DFT results

formula & system & method & remark & reaction energy ΔE, products in the adsorbed state [eV] \\
\hline
clean TiN(100) surface & reaction SiC3H9* + Cl* → SiC2H6Cl* + CH3* at a full inhibitor layer of chlorotrimethylsilane (bound by SiMe3Cl → SiC3H9* + Cl*; 2.2 per nm²), 1.78 nm² cell & rev-vdW-DF2//r2SCAN+rVV10 & r2SCAN+rVV10 missed its lab check on layers' densities and losses; the products may lie far above their lowest places & 0.53 \\